Computed values

rev-vdW-DF2 run on decomposition of adsorbed BC to B and C adatoms on the Al-terminated (100) face of RuAl (remark: this method missed its lab check) finished: activation barrier from the adsorbed reactant = 2.07 eV
r2SCAN-D4//ωB97X-D3(BJ) run on gas-phase dissociation GaMeF2 → GaF2 + CH3 (remark: not checked against measurements) finished: bond dissociation energy at 0 K = 3.07 eV
LAK on r2SCAN geometries run on amorphous In-Ga-Zn oxide (In:Ga:Zn = 1:3:6), O atom (bonded to 1 In, 1 Ga and 1 Zn at 1.85 to 2.12 Å), defect-free, quenched sample 3 (remark: such values missed their lab check; a learned potential made the glass) finished: quadrupole coupling C_Q of ¹⁷O = 5.27 MHz
r2SCAN + Boltzmann transport with a constant mean free path run on Zr5Sn3S in P63/mcm, r2SCAN structure (remark: not checked against measurements) finished: transverse orbital magnetoresistance Δρ/ρ (averaged over three axes, with field times mean free path at 100 T nm) = 2.8 %, transverse orbital magnetoresistance Δρ/ρ (averaged over three axes, with field times mean free path at 1000 T nm) = 58 %, longitudinal orbital magnetoresistance Δρ/ρ (averaged over three axes, with field times mean free path at 100 T nm) = 1.6 %, longitudinal orbital magnetoresistance Δρ/ρ (averaged over three axes, with field times mean free path at 1000 T nm) = 27 %